When tetrakis(dimethylamido)hafnium adsorbed on a full inhibitor layer of benzotriazole (bound by benzotriazole + OH* → C6H4N3* + H2O; 2.1 per nm²) on amorphous SiO2 with 4.1 OH per nm² (1.45 nm² cell, gas at 10 Pa) is calculated with transition-state theory on rev-vdW-DF2//r²SCAN+rVV10 (remark: not checked against measurements; one patch of a glass that a learned potential made; the slab has a lower form; with estimated vibrations), the log10 of the equilibrium fractional coverage by the intact molecule, ignoring reactions (250 °C) is -8.6.